DFT results

When rhombohedral TlBi2InO6 in R3, #146 is calculated with DFT (r2SCAN), the number of electrons in occupied 6s states per Tl atom is 0.8, the occupied Tl 6s band centre relative to the VBM is -5.57 eV, the number of electrons in occupied 6p states per Tl atom is 0.8, the occupied Tl 6p band centre relative to the VBM is -3.21 eV, the number of electrons in occupied 6s states per Bi atom is 1.7 and the occupied Bi 6s band centre relative to the VBM is -8.05 eV.
We ran r2SCAN+rVV10 on monoclinic Tl4OBr2 in P21/m, #11 and found that its number of electrons in occupied 4p states per Br atom is 5.3 and its occupied Br 4p band centre relative to the VBM is -1.91 eV.
We ran DFT (r2SCAN) on monoclinic Sc2ZrAu6 in C2/m, #12 and found that its number of electrons in occupied 3d states per Sc atom is 1.9, its occupied Sc 3d band center relative to the Fermi level is -2.60 eV, its number of electrons in occupied 4d states per Zr atom is 3.1, its occupied Zr 4d band center relative to the Fermi level is -3.09 eV, its number of electrons in occupied 5d states per Au atom is 9.6 and its occupied Au 5d band center relative to the Fermi level is -5.10 eV.
We ran DFT (r2SCAN) on tetragonal La2IrAgC in P4/mmm, #123 and found that its number of electrons in occupied 5d states per La atom is 2.1, its occupied La 5d band center relative to the Fermi level is -2.44 eV, its number of electrons in occupied 4f states per La atom is 0.2, its occupied La 4f band center relative to the Fermi level is -2.18 eV, its number of electrons in occupied 5d states per Ir atom is 7.6 and its occupied Ir 5d band center relative to the Fermi level is -3.13 eV.
We ran DFT (r2SCAN) on monoclinic Ba2Rh2Sn3 in C2/m, #12 and found that its number of electrons in occupied 5p states per Sn atom is 3.0 and its occupied Sn 5p band center relative to the Fermi level is -2.83 eV.
When monoclinic Cu3O2(BO3) in P21/c, #14 is calculated with DFT (r2SCAN), the number of electrons in occupied 3d states per Cu atom is 9.2, the occupied Cu 3d band centre relative to the VBM is -2.76 eV, the number of electrons in occupied 2p states per B atom is 1.0, the occupied B 2p band centre relative to the VBM is -6.18 eV, the number of electrons in occupied 2p states per O atom is 5.0 and the occupied O 2p band centre relative to the VBM is -4.43 eV.
We ran DFT (r2SCAN) on tetragonal LaY2Cu in P4/mmm, #123 and found that its number of electrons in occupied 5d states per La atom is 2.5, its occupied La 5d band center relative to the Fermi level is -0.86 eV, its number of electrons in occupied 4f states per La atom is 0.1, its occupied La 4f band center relative to the Fermi level is -0.48 eV, its number of electrons in occupied 4d states per Y atom is 2.1 and its occupied Y 4d band center relative to the Fermi level is -1.46 eV.
When orthorhombic Rb2USe2S2 in Immm, #71 is calculated with r2SCAN+rVV10, the number of electrons in occupied 4p states per Rb atom is 6.0, the occupied Rb 4p band centre relative to the VBM is -10.52 eV, the number of electrons in occupied 6d states per U atom is 2.9, the number of electrons in occupied 5f states per U atom is 2.8, the occupied U 5f band centre relative to the VBM is -1.34 eV and the number of electrons in occupied 4p states per Se atom is 4.5.
We ran r2SCAN+rVV10 on rhombohedral La2SeCl2 in R-3m, #166 and found that its number of electrons in occupied 3p states per Cl atom is 5.4 and its occupied Cl 3p band center relative to the Fermi level is -5.72 eV.
When PtAuInTe3 in Cmcm is calculated with r2SCAN+rVV10, the number of electrons in occupied 5d states per Pt atom is 8.9, the occupied Pt 5d band center relative to the Fermi level is -3.68 eV, the number of electrons in occupied 5d states per Au atom is 9.6, the occupied Au 5d band center relative to the Fermi level is -4.81 eV, the number of electrons in occupied 5s states per In atom is 1.5 and the occupied In 5s band center relative to the Fermi level is -5.05 eV.
When orthorhombic BaPdBi3 in Pmn21, #31 is calculated with r2SCAN+rVV10, the number of electrons in occupied 6p states per Bi atom is 3.5 and the occupied Bi 6p band center relative to the Fermi level is -2.68 eV.
We ran DFT (r2SCAN) on HfTaGa in Fmmm and found that its number of electrons in occupied 4p states per Ga atom is 2.5 and its occupied Ga 4p band center relative to the Fermi level is -2.85 eV.
We ran DFT (r2SCAN) on monoclinic YPt3Ga6 in P21/m, #11 and found that its number of electrons in occupied 4d states per Y atom is 2.1, its occupied Y 4d band center relative to the Fermi level is -2.61 eV, its number of electrons in occupied 5d states per Pt atom is 8.9, its occupied Pt 5d band center relative to the Fermi level is -3.98 eV, its number of electrons in occupied 4s states per Ga atom is 1.1 and its occupied Ga 4s band center relative to the Fermi level is -7.04 eV.
When monoclinic Fe3RhIr6 in P21/m, #11 is calculated with DFT (r2SCAN), the number of electrons in occupied 3d states per Fe atom is 6.5, the occupied Fe 3d band center relative to the Fermi level is -3.54 eV, the number of electrons in occupied 4d states per Rh atom is 8.2, the occupied Rh 4d band center relative to the Fermi level is -3.30 eV, the number of electrons in occupied 5d states per Ir atom is 7.9 and the occupied Ir 5d band center relative to the Fermi level is -3.57 eV.
We ran DFT (r2SCAN) on tetragonal TiMoZn2 in P4/mmm, #123 and found that its number of electrons in occupied 3d states per Ti atom is 3.0, its occupied Ti 3d band center relative to the Fermi level is -1.66 eV, its number of electrons in occupied 4d states per Mo atom is 5.9, its occupied Mo 4d band center relative to the Fermi level is -1.84 eV, its number of electrons in occupied 3d states per Zn atom is 9.9 and its occupied Zn 3d band center relative to the Fermi level is -7.25 eV.
When triclinic Rb2In2B2P4O16(OH)2 in P-1, #2 is calculated with DFT (r2SCAN), the number of electrons in occupied 1s states per H atom is 0.3, the occupied H 1s band centre relative to the VBM is -6.48 eV, the number of electrons in occupied 2p states per B atom is 1.1, the occupied B 2p band centre relative to the VBM is -6.44 eV, the number of electrons in occupied 3p states per P atom is 1.1 and the occupied P 3p band centre relative to the VBM is -5.02 eV.
When trigonal YScIrO6 in P-31c, #163 is calculated with DFT (r2SCAN), the number of electrons in occupied 2p states per O atom is 4.9 and the occupied O 2p band centre relative to the VBM is -2.90 eV.
We ran DFT (r2SCAN) on tetragonal Ca8InN4 in I4/m, #87 and found that its number of electrons in occupied 5s states per In atom is 1.6, its occupied In 5s band center relative to the Fermi level is -4.88 eV, its number of electrons in occupied 5p states per In atom is 3.2, its occupied In 5p band center relative to the Fermi level is -0.92 eV, its number of electrons in occupied 2p states per N atom is 4.9 and its occupied N 2p band center relative to the Fermi level is -2.25 eV.
When orthorhombic ScZr3Ir2 in Pmc21, #26 is calculated with DFT (r2SCAN), the number of electrons in occupied 3d states per Sc atom is 1.8, the occupied Sc 3d band center relative to the Fermi level is -1.89 eV, the number of electrons in occupied 4d states per Zr atom is 3.0, the occupied Zr 4d band center relative to the Fermi level is -2.29 eV, the number of electrons in occupied 5d states per Ir atom is 7.9 and the occupied Ir 5d band center relative to the Fermi level is -3.18 eV.
We ran r2SCAN+rVV10 on tetragonal Cs2GeI2Cl4 in I4/mmm, #139 and found that its number of electrons in occupied 5p states per Cs atom is 6.0, its occupied Cs 5p band centre relative to the VBM is -6.97 eV, its number of electrons in occupied 4s states per Ge atom is 1.2, its occupied Ge 4s band centre relative to the VBM is -9.27 eV, its number of electrons in occupied 4p states per Ge atom is 2.1 and its number of electrons in occupied 5p states per I atom is 5.3.
We ran r2SCAN+U on Na2Co(AsO4)(CO3) in P21/m and found that its number of electrons in occupied 3d states per Co atom is 7.1, its occupied Co 3d band centre relative to the VBM is -1.75 eV, its number of electrons in occupied 2p states per C atom is 1.4, its occupied C 2p band centre relative to the VBM is -5.91 eV, its number of electrons in occupied 4s states per As atom is 0.5 and its occupied As 4s band centre relative to the VBM is -8.61 eV.
When cubic Au4Bi3Sb in Pm-3m, #221 is calculated with r2SCAN+rVV10, the number of electrons in occupied 5d states per Au atom is 9.6, the occupied Au 5d band center relative to the Fermi level is -4.76 eV, the number of electrons in occupied 6s states per Bi atom is 1.9, the occupied Bi 6s band center relative to the Fermi level is -11.08 eV, the number of electrons in occupied 6p states per Bi atom is 3.2 and the occupied Bi 6p band center relative to the Fermi level is -3.39 eV.
We ran r2SCAN+rVV10 on monoclinic TlUSe2Cl in P21/m, #11 and found that its number of electrons in occupied 4p states per Se atom is 4.4, its occupied Se 4p band centre relative to the VBM is -2.48 eV, its number of electrons in occupied 3p states per Cl atom is 5.3 and its occupied Cl 3p band centre relative to the VBM is -3.74 eV.
We ran r2SCAN+U on NiCoGaO4 in P4122 and found that its number of electrons in occupied 3d states per Ni atom is 8.2, its occupied Ni 3d band centre relative to the VBM is -2.38 eV, its number of electrons in occupied 3d states per Co atom is 7.1, its occupied Co 3d band centre relative to the VBM is -2.57 eV, its number of electrons in occupied 4s states per Ga atom is 0.5 and its occupied Ga 4s band centre relative to the VBM is -6.56 eV.
When HoFe4Al8 in I4/mmm is calculated with DFT (r2SCAN), the number of electrons in occupied 5d states per Ho atom is 2.5, the occupied Ho 5d band center relative to the Fermi level is -2.61 eV, the number of electrons in occupied 3d states per Fe atom is 6.9, the occupied Fe 3d band center relative to the Fermi level is -2.28 eV, the number of electrons in occupied 3p states per Al atom is 2.3 and the occupied Al 3p band center relative to the Fermi level is -3.84 eV.
We ran DFT (r2SCAN) on monoclinic Hf2Ir3Zn2 in C2/m, #12 and found that its number of electrons in occupied 5d states per Hf atom is 3.1, its occupied Hf 5d band center relative to the Fermi level is -3.25 eV, its number of electrons in occupied 5d states per Ir atom is 8.1, its occupied Ir 5d band center relative to the Fermi level is -2.97 eV, its number of electrons in occupied 3d states per Zn atom is 9.9 and its occupied Zn 3d band center relative to the Fermi level is -7.29 eV.
When monoclinic RbUOSe2 in P21/m, #11 is calculated with r2SCAN+rVV10, the number of electrons in occupied 2p states per O atom is 4.4, the occupied O 2p band centre relative to the VBM is -3.73 eV, the number of electrons in occupied 4p states per Se atom is 4.5 and the occupied Se 4p band centre relative to the VBM is -1.74 eV.
When monoclinic RhGeTe4 in C2/m, #12 is calculated with r2SCAN+rVV10, the number of electrons in occupied 4d states per Rh atom is 8.3, the occupied Rh 4d band center relative to the Fermi level is -2.86 eV, the number of electrons in occupied 4s states per Ge atom is 1.6, the occupied Ge 4s band center relative to the Fermi level is -8.59 eV, the number of electrons in occupied 4p states per Ge atom is 2.5 and the number of electrons in occupied 5s states per Te atom is 1.8.
When monoclinic InGaSnO5 in P2/m, #10 is calculated with DFT (r2SCAN), the number of electrons in occupied 2p states per O atom is 5.0 and the occupied O 2p band centre relative to the VBM is -2.16 eV.
When monoclinic LaRhIn in C2/m, #12 is calculated with DFT (r2SCAN), the number of electrons in occupied 5d states per La atom is 2.1, the occupied La 5d band center relative to the Fermi level is -2.33 eV, the number of electrons in occupied 4f states per La atom is 0.2, the occupied La 4f band center relative to the Fermi level is -1.75 eV, the number of electrons in occupied 4d states per Rh atom is 8.3 and the occupied Rh 4d band center relative to the Fermi level is -2.43 eV.
When monoclinic C6H4BClF3NO2 in C2/c, #15 is calculated with r2SCAN+rVV10, the number of electrons in occupied 2p states per O atom is 4.9, the occupied O 2p band centre relative to the VBM is -3.29 eV, the number of electrons in occupied 2p states per N atom is 3.6, the occupied N 2p band centre relative to the VBM is -3.74 eV, the number of electrons in occupied 3p states per Cl atom is 5.1 and the occupied Cl 3p band centre relative to the VBM is -2.44 eV.
When tetragonal ZrPd5Ga2 in I4/mmm, #139 is calculated with DFT (r2SCAN), the number of electrons in occupied 4d states per Zr atom is 2.7, the occupied Zr 4d band center relative to the Fermi level is -3.39 eV, the number of electrons in occupied 4d states per Pd atom is 9.3, the occupied Pd 4d band center relative to the Fermi level is -3.76 eV, the number of electrons in occupied 4s states per Ga atom is 1.0 and the occupied Ga 4s band center relative to the Fermi level is -7.70 eV.